Calculated properties

At the r²SCAN+rVV10 on rev-vdW-DF2 geometries level, an ordered monolayer of the thiol C12H10S (R-SH → RS* + ½ H2, R = biphenyl-4-yl) on unmodified NiAl (110) surface (packing density 4.33 molecules/nm², 2 per supercell) (remark: not checked against measurements) shows a reaction energy per molecule (from the uncoated surface and the gas, negative if favourable) of -2.00 eV and a work function of the uncoated surface of 4.86 eV.
At the DD-PBE0 on HSE06 geometries level, interstitial Mo in 4H-SiC (P63mc) (4H polytype, charge +3, spin 3/2, about C3v symmetry, nucleus: Si with 4 C at 1.84 to 1.99 Å and 1 Mo at 2.55 Å, 2.55 Å from the atom with the most spin, mean of 3 alike) (remark: the ground state is unsure) shows a net spin on the atom (in its Voronoi cell) of 0.031 electrons.